{"formula": "MnAu5", "sg": "Cmmm", "xc": "HSE06", "lowest zone-center optical phonon frequency (negative if imaginary) [cm-1]": 62.64}
{"formula": "BeZnS2", "sg": "Pmc21", "xc": "LMBJ", "remark": "doubtful", "average electron effective mass [m0]": 0.43}
{"formula": "MgZnSi2O6", "sg": "No. 23", "xc": "TASK", "calculated energy band gap [eV]": 6.5}
{"formula": "NbCoMo4", "sg": "No. 35", "case": "+1.6% biaxial strain parallel to (001)", "xc": "r2SCAN", "distance from Co to its farthest first-shell neighbor [Å]": 2.875, "lattice strain Δd/d_0 of the (001) planes [%]": -1.546}